First-principles data

DFT-r2SCAN predicts that Ti substituting for In in AuIn2 in Fm-3m (12.5% Ti) has a lattice parameter along the a axis of 6.512 Å, an average distance from the dopant site to its 4 nearest neighbors of 2.713 Å and a change in cell volume per atom of -2.564 %.

DFT-r2SCAN gives In2Al5GeSb6 in P1 (close pair) a lattice parameter along the a axis of 7.617 Å, a b-axis lattice constant of 7.612 Å, a unit cell dimension c of 15.83 Å and a shortest Ge–Ge distance of 4.192 Å.

DFT-HSE06 predicts that N substituting for O (site 2 of 4) in Ba2MnO3 in C2/c (1 in 12) (remark: not the ground state) has a lattice parameter along the a axis of 5.858 Å, a b-axis lattice constant of 11.52 Å, a unit cell dimension c of 12.76 Å, an average distance from the dopant site to its nearest neighbor of 1.847 Å and a change in cell volume per atom of -0.504 %.

DFT-PBEsol gives Mn3SnN in Cmcm a lattice parameter along the a axis of 2.975 Å, a b-axis lattice constant of 10.52 Å, a unit cell dimension c of 7.723 Å, a D_calc of 8.181 g/cm³, a mean nearest-neighbour (NN) spacing of 2.065 Å and a mean bond length at the N site for 6-fold coordination of 1.936 Å.

DFT-r2SCAN gives B incorporated on the P sublattice (B_P) in ZrIrP in Pnma (site fraction 1/8) a lattice parameter along the a axis of 6.508 Å, a b-axis lattice constant of 3.811 Å, a unit cell dimension c of 7.345 Å, an average distance from the dopant site to its 9 nearest neighbors of 2.540 Å and a change in cell volume per atom of -1.272 %.

DFT-r2SCAN predicts that Zn5S2SeTe2 in R3m has a lattice parameter along the a axis of 4.061 Å and a unit cell dimension c of 49.76 Å.

DFT-HSE06 gives MgLa2GeO6 in R-3 a lattice parameter along the a axis of 5.515 Å and a unit cell dimension c of 13.29 Å.

DFT-HSE06 predicts that Pd incorporated on the Ti sublattice (Pd_Ti) in β-Al2TiO5 in Cmcm (site fraction 1/6) has a lattice parameter along the a axis of 3.609 Å, a b-axis lattice constant of 9.344 Å, a unit cell dimension c of 9.637 Å, an average distance from the dopant site to its 6 nearest neighbors of 1.978 Å and a change in cell volume per atom of 0.532 %.

DFT-r2SCAN gives Ru incorporated on the Cu sublattice (Ru_Cu) in L12 AuCu3 in Pm-3m (site fraction 1/24) a lattice parameter along the a axis of 3.743 Å, an average distance from the dopant site to its 12 nearest neighbors of 2.660 Å and a change in cell volume per atom of 0.501 %.

DFT-r2SCAN gives Ga incorporated on the Zn sublattice (Ga_Zn) in CaMgZn2Al2 in P-3m1 (site fraction 1/12) a lattice parameter along the a axis of 4.400 Å, a unit cell dimension c of 7.095 Å, an average distance from the dopant site to its 3 nearest neighbors of 2.562 Å and a change in cell volume per atom of 0.080 %.

DFT-r2SCAN gives Zn incorporated on the Co sublattice (Zn_Co) (site 1 of 6) in CoPd in P3m1 (doped with 16.7% zinc) a lattice parameter along the a axis of 2.681 Å, a unit cell dimension c of 25.61 Å, an average distance from the dopant site to its 12 nearest neighbors of 2.648 Å and a change in cell volume per atom of 1.714 %.

DFT-r2SCAN predicts that Ti2Nb2CN3 in P4mm has a lattice parameter along the a axis of 3.082 Å and a unit cell dimension c of 8.675 Å.